Computed values

## InGaZnO4 [P2/m], Al on Zn's site next to a vacancy of In, with its cations ordered, on the In site with 6 O neighbours at a mean 2.19 Å, net spin 2 μB at charge 0 and 1 μB at charge -1
HISS results
remark: one charge is never the lowest (negative U); the same atoms are lower as another defect; the spin is unsure; from an extrapolated curve; such barriers missed their lab check, and real ones can be far lower
classical capture barrier from the configuration-coordinate curves (electron capture at charge 0): 0.22 eV